DFT results

magnesium oxide (MgO), defect pair of aluminum substituting for magnesium and a vacancy on the magnesium sublattice (Al_Mg–V_Mg), charge 0, spin 1/2, about Cs symmetry, nucleus: Mg with 6 O at 2.00 to 2.22 Å, 2.22 Å from the atom with the most spin; r²SCAN on HSE06 geometries (remark: HSE06, which gave the structure, may spread the hole too far; its structure isn't quite that of the measured centre; the isotropic part lacks core polarization); isotropic ²⁵Mg hyperfine coupling a 4.24 MHz; axial ²⁵Mg hyperfine coupling b (A∥ = a + 2b) -0.63 MHz
4H-silicon carbide, defect pair of boron substituting for carbon and magnesium substituting for silicon (B_C–Mg_Si), 4H polytype, charge 0, spin 1/2, on the hexagonal site of Si and the quasi-cubic site of C, about C1 symmetry, nucleus: Mg with 3 C at 2.05 to 2.15 Å and 1 B at 2.29 Å, part of the defect, 2.15 Å from the atom with the most spin; PBEsol on HSE06 geometries (remark: this charge is never the stable one; the isotropic part lacks core polarization); isotropic ²⁵Mg hyperfine coupling a 4.06 MHz; axial ²⁵Mg hyperfine coupling b (A∥ = a + 2b) -2.05 MHz
aluminum nitride (AlN), defect pair of calcium substituting for aluminum and magnesium substituting for aluminum (Ca_Al–Mg_Al), charge -1, spin 1/2, about Cs symmetry, nucleus: Mg with 4 N at 2.00 to 2.08 Å, part of the defect, 2.08 Å from the atom with the most spin; r²SCAN on HSE06 geometries (remark: the isotropic part lacks core polarization); isotropic ²⁵Mg hyperfine coupling a 3.15 MHz; axial ²⁵Mg hyperfine coupling b (A∥ = a + 2b) -0.30 MHz
baddeleyite (zirconia), defect pair of magnesium substituting for zirconium and yttrium substituting for zirconium (Mg_Zr–Y_Zr), charge 0, spin 1/2, about C1 symmetry, nucleus: Mg with 6 O at 1.98 to 2.30 Å, part of the defect, 2.3 Å from the atom with the most spin; r²SCAN on HSE06 geometries (remark: the isotropic part lacks core polarization); isotropic ²⁵Mg hyperfine coupling a 0.45 MHz; axial ²⁵Mg hyperfine coupling b (A∥ = a + 2b) -0.27 MHz